DFT results

Mg2CaTeO6 (R3)
functional: r2SCAN meta-GGA
ion-clamped dielectric constant (r²SCAN): 3.36

SiO2 (Cmc2_1)
functional: r2SCAN meta-GGA
ion-clamped dielectric constant (r²SCAN): 1.98
lab value: SiO2 (α-quartz, P3121): electronic permittivity = 2.4

Ba2PI (R-3m)
functional: r2SCAN meta-GGA
ion-clamped dielectric constant (r²SCAN): 5.33

ZnAl2S4 (P3m1)
functional: r2SCAN meta-GGA
ion-clamped dielectric constant (r²SCAN): 5.60

Cs2CaTe2O6 (R-3m)
functional: r2SCAN meta-GGA
ion-clamped dielectric constant (r²SCAN): 3.14

RhOF (Pmn2_1)
functional: r2SCAN meta-GGA
ion-clamped dielectric constant (r²SCAN): 11.72

α-MgLiP
functional: r2SCAN meta-GGA
ion-clamped dielectric constant (r²SCAN): 6.18

chalcopyrite-type ZnGeP2
functional: r2SCAN meta-GGA
ion-clamped dielectric constant (r²SCAN): 10.52
lab value: electronic permittivity = 10.07 (chalcopyrite)

CsGa4As3Se2 (P-4m2)
functional: r2SCAN meta-GGA
ion-clamped dielectric constant (r²SCAN): 8.16

AlRbCl4 (Pnma)
functional: r2SCAN meta-GGA
ion-clamped dielectric constant (r²SCAN): 2.36

La2BrCl2 (C2/m)
functional: r2SCAN meta-GGA
ion-clamped dielectric constant (r²SCAN): 9.05

PbK2O3 (P6_3/mcm)
functional: r2SCAN meta-GGA
ion-clamped dielectric constant (r²SCAN): 4.03